When orthorhombic ordered In$_{0.5}$Al$_{0.5}$P$_{0.25}$Sb$_{0.5}$As$_{0.25}$ (Pmm2) is calculated with DD-PBE0+SOC, the computed band gap is 0.60 eV.

When trigonal Sc$_{2}$GeSb$_{2}$Te$_{7}$ (P-3m1) (biaxially strained by -1% in the (0001) plane) is calculated with rVV10, the energy relative to the unstrained cell is 1.483 meV/atom and the mean in-plane stress, positive in tension is -0.751 GPa.